Li3SbTe4 (I-42m) was studied in GGA-PBEsol, where its formation energy equals -0.47 eV atom⁻¹.